Ni2VTe3 (P63/mmc) by a learned potential, on slabs that it relaxed and DFT didn't -> mean surface energy of the equilibrium shape, from slabs that a learned potential relaxed and DFT didn't 0.543 J/m², share of the equilibrium shape on its main form of face, from slabs that a learned potential relaxed and DFT didn't 90 %, flatness of the equilibrium shape, from slabs that a learned potential relaxed and DFT didn't 1, elongation of the equilibrium shape, from slabs that a learned potential relaxed and DFT didn't 1.04, sphericity of the equilibrium shape, from slabs that a learned potential relaxed and DFT didn't 0.92